NbTi3 in I4/mmm | r²SCAN | second-order elastic constant C13 126.0 GPa | second-order elastic constant C33 153.1 GPa | second-order elastic constant C44 57.33 GPa | polycrystalline Poisson's ratio ν (Hill average) 0.403
tetragonal Mg₂SnSiP₄ in I-4 | GGA-PBEsol | second-order elastic constant C13 56.90 GPa | second-order elastic constant C33 80.27 GPa | second-order elastic constant C44 41.89 GPa | polycrystalline Poisson's ratio ν (Hill average) 0.313 | speed of sound (longitudinal, polycrystalline) 6.028 km s⁻¹ | S-wave velocity of the polycrystalline material 3.146 km s⁻¹
trigonal Sc₂In₃Ga₃N₈ in P3m1 | GGA-PBEsol | second-order elastic constant C13 106.7 GPa | second-order elastic constant C33 247.8 GPa | second-order elastic constant C44 53.41 GPa | polycrystalline Poisson's ratio ν (Hill average) 0.324 | speed of sound (longitudinal, polycrystalline) 6.367 km s⁻¹ | S-wave velocity of the polycrystalline material 3.250 km s⁻¹
tetragonal ordered GaTe₀.₅Se₀.₅ in P4mm | GGA-PBEsol | second-order elastic constant C13 33.25 GPa | second-order elastic constant C33 51.47 GPa | second-order elastic constant C44 11.81 GPa | direction-averaged ωp 6.418 eV | Drude ħω_p (ab-plane component) 7.178 eV | c-axis unscreened plasma energy 4.530 eV